Computed values

Crystal	Symmetry	Functional	Result
RuPd2In3	P4/mmm	DFT (r2SCAN)	mean Ru Bader volume 18.1 Å³; mean Pd Bader volume 18.4 Å³; mean In Bader volume 15.8 Å³
Ti6GaC3	P21/m	DFT (r2SCAN)	mean Ti Bader volume 11.0 Å³; mean Ga Bader volume 23.9 Å³; mean C Bader volume 13.9 Å³
VOI2	Immm	r2SCAN+U+rVV10	mean V Bader volume 9.5 Å³; mean O Bader volume 14.0 Å³; mean I Bader volume 38.8 Å³
GaRhS3	Pnma	DFT (r2SCAN)	mean Ga Bader volume 12.9 Å³; mean Rh Bader volume 14.3 Å³; mean S Bader volume 25.0 Å³